Calculated properties

Compound & System & Theory & Remark & Forward-rate isotope ratio, H over D, at T = 125 °C & Forward-rate isotope ratio, H over D, at T = 400 °C & Ratio of reverse rate constants for H and D, k_r(H)/k_r(D), at 125 °C & Ratio of reverse rate constants for H and D, k_r(H)/k_r(D), at 400 °C \\
\hline
V_O near the SiO2/Si(110) interface & 5.0 Å into the amorphous SiO2 from interface 1, total charge 0, reaction: Si-Si + a free H atom → Si• + H-Si, or a bridge of H & r²SCAN + harmonic transition-state theory & one path at one site in one model; only H's modes are counted, with one too many at the saddle; no tunnelling; not checked against measurements & 0.6 & 0.8 & 1.9 & 1.4 \\
O-vacancy defect near the interface between Al2O3 and In0.5Ga0.5As(110) & 2.3 Å into the amorphous Al2O3 from interface 1, the upper (110) face of In0.5Ga0.5As against Al2O3, total charge +1, reaction: H in the O vacancy → the vacancy + H on a nearby anion & r²SCAN + harmonic transition-state theory & one path at one site in one model; only H's modes are counted; no tunnelling; not checked against measurements & 1.8 & 1.6 & 4.4 & 2.6 \\